Simulation summary

- MgAgZn2 in I-4m2: r2SCAN+D3(BJ) volume 15.6 Å³/atom